Simulation summary

We ran transition-state theory on HSE06-D3(BJ)//r2SCAN+rVV10 on (tert-butylimido)tris(dimethylamido)tantalum adsorbed on a full inhibitor layer of (dimethylamino)trimethylsilane (bound by SiMe3(NMe2) + H* → SiC3H9* + C2H7N; 0.7 per nm²) on SiOCH model surface of methylated a-SiO2 (2.8 Si-CH3/nm², 1.4 OH/nm²) (1.45 nm² of surface per supercell) (remark: not checked against measurements; one patch of a glass that a learned potential made; the slab may have a lower form; with estimated vibrations) and found that its Arrhenius activation energy for molecular desorption (250 °C) is 0.98 eV, its 150 °C rate constant for desorption as the intact molecule, as log10(k/s⁻¹) is 8.1, its 250 °C rate constant for desorption as the intact molecule, as log10(k/s⁻¹) is 10.4 and its 350 °C rate constant for desorption as the intact molecule, as log10(k/s⁻¹) is 11.9. We ran transition-state theory on rev-vdW-DF2//r2SCAN+rVV10 on Mo(C6H6)2 adsorbed on a full inhibitor layer of acetylacetone (enol) (bound by Hacac → C5H7O2* + ½ H2; 2.7 per nm²), less one molecule per cell, on bare W(110) (1.48 nm² cell) (remark: not checked against measurements; a structure isn't fully relaxed; with estimated vibrations) and found that its Arrhenius activation energy for molecular desorption (250 °C) is 1.74 eV, its 150 °C rate constant for desorption as the intact molecule, as log10(k/s⁻¹) is -3.1, its 250 °C rate constant for desorption as the intact molecule, as log10(k/s⁻¹) is 0.9 and its 350 °C rate constant for desorption as the intact molecule, as log10(k/s⁻¹) is 3.5.